Formula & System & Theory & Computed widest gap in the density of states around E$_F$ [eV] & Computed HOMO-LUMO energy gap ΔE$_{HL}$ [eV] \\
\hline
GaGeTe & sheet & HSE03 & 1.522 & 1.522 \\